DFT results

a collision-limit estimate on CCSD(T)//PBE0-D3(BJ) gives the gas-phase reaction TiCl2(OiPr)2 → TiCl(OiPr)2 + Cl (remark: not checked against measurements) a log10 of the upper limit to the high-pressure-limit rate constant (s⁻¹) at 200 °C of -27.5, a log10 of the upper limit to the high-pressure-limit rate constant (s⁻¹) at 300 °C of -19.7 and a log10 of the upper limit to the high-pressure-limit rate constant (s⁻¹) at 400 °C of -14.2.
PBE0-D3(BJ)//ωB97X-D3(BJ) gives dissociative ionization of gaseous Ru(C₂H₄)(CO)₃ to Ru(CO)₃⁺ + C₂H₄ + 2e⁻ by electron impact (remark: not checked against measurements) a thermodynamic energy threshold E_thr at 0 K of 9.04 eV.
non-spin-polarized r2SCAN+rVV10//rev-vdW-DF2 in VASP predicts that the reaction Ir(C2H5)(CO)3* + H* → Ir(CO)3* + C2H6* on IrAl(110) (remark: the same calculation in rev-vdW-DF2 missed its lab check; these minima needn't be the lowest) has a forward reaction barrier relative to the local minimum directly before the TS of 0.435 eV and a transition-state energy relative to the local minimum just after it on the reaction path of 1.050 eV.
LAK on r2SCAN geometries gives an In atom (neighbours O at 2.10, 2.17, 2.23, 2.25, 2.33 and 2.33 Å; nearest metal Zn at 3.27 Å; 5.01 Å from the defect) at an O vacancy (charge +1; the missing O was bonded to 2 Ga and 1 Zn; nearest metals Ga at 1.7 Å, Ga at 1.7 Å, Zn at 2.6 Å, Ga at 3.3 Å and Zn at 3.5 Å) in amorphous indium gallium zinc oxide with an atomic ratio of In:Ga:Zn = 1:3:2 (remark: a learned potential made the glass; this form is never the stable one in HSE06) an integrated s spin density within the atom's PAW sphere of 0.003 electrons, a p-orbital spin population in the atom's PAW sphere of 0.002 electrons and a spin-up minus spin-down d occupation in the atom's PAW sphere of 0.001 electrons.